r2SCAN gives Ge8Ni8Y3 (I4/mmm) a shear modulus G of 46 GPa and a modulus of elasticity of 124 GPa. HSEsol gives InMg8Se3Te6 (P1) a volume per atom of 30.9 Å^3/atom. r2SCAN gives the (100) surface of Tm3Rh2Ge2 (Pbcm) a surface energy γ of 1.35 J/m2. r2SCAN gives the CoPt3Sn4 (100) surface (Cmce) (slab: large) a F adsorption energy (r2SCAN) of -0.64 eV. r2SCAN+U gives F3K2MnO4S (Pbcn) a magnetization M of 0.00 μ_B/atom. HSE06 gives KZnZrF7 (Cmcm) a calculated band-gap energy of 8.28 eV. r2SCAN predicts that Ba3O12Ta4 (Im-3m) has a volume per atom of 13.9 Å^3/atom. r2SCAN+rVV10 gives Hg2MgSe4Zn (I-42m) an enthalpy of formation of -0.67 eV per atom. r2SCAN predicts that the (0001) surface of Ru2Ir3B3 (P-6m2) has a surface energy γ of 2.50 J/m2. the study of adsorption in HSE06+D4 (starting from r2SCAN's structures) gives the As3Ge5Pt8S8 (001) surface (P1) (remark: on one of two sides that nearly tie) an energy change on hydrogen adsorption using the HSE06 hybrid functional with Grimme's D4 dispersion of -0.37 eV, an energy change on sulfur adsorption using the HSE06 hybrid functional with Grimme's D4 dispersion of 0.60 eV and an E_ads(H) − E_ads(S) (HSE06+D4) of -0.97 eV. r2SCAN+U+rVV10 gives Cu3H2O12Si4 (P-1) a volume per atom of 10.6 Å^3/atom. r2SCAN+rVV10 predicts that Bi3Li2RbS3Se3 (C2/m) has a magnetization M of 0.00 μ_B/atom. PBEsol gives Ni2In2Ga (P-3m1) an enthalpy of formation of -0.28 eV per atom. HSE06 with spin-orbit coupling predicts that AsLi2Mg2Sb (I-42d) has a minimum direct gap minus fundamental gap from HSE06 with spin-orbit coupling of 0.00 eV and a SOC-induced band gap narrowing (HSE06) of 0.15 eV. r2SCAN predicts that the FeIrSi (210) surface (Pnma) has a WF of 4.87 eV. r2SCAN gives the InOs4Sc5 (120) surface (P4/m) a WF of 3.91 eV. r2SCAN predicts that the MgO6PdTe (013) surface (Pnc2) (remark: may be polar) has a surface energy γ of 1.33 J/m2. a search for surface states (r2SCAN) predicts that gallium phosphate (Pna2_1) has a calculated combined extension of occupied and unoccupied surface states into the gap of 0.33 eV, a calculated band gap narrowing due to occupied surface states of 0.30 eV and a calculated in-gap extent of unoccupied surface states below the bulk CBM of 0.03 eV. r2SCAN+rVV10 gives the Ga2InSb3 (101) surface (Cc) a surface energy γ of 0.63 J/m2. r2SCAN gives the AlCu2Ni (100) surface (Pmma) (no spin) a surface energy γ of 1.79 J/m2. HSE06 predicts that LiO4SiTi (Cmcm) has a maximum on-site magnetic moment of 0.67 μB, a magnetization of 0.00 T and an energy gain of the FM state over the most stable alternative spin configuration of -75 meV per magnetic atom. r2SCAN+rVV10 gives As8Sb6Te21 (P31c) an enthalpy of formation of -0.03 eV per atom. r2SCAN predicts that C2HfSc3 (P-3m1) has a shear modulus G of 62 GPa and a modulus of elasticity of 153 GPa. r2SCAN+D4 predicts that TiTe5 (Cmcm) has a shear modulus G of 12 GPa and a modulus of elasticity of 30 GPa.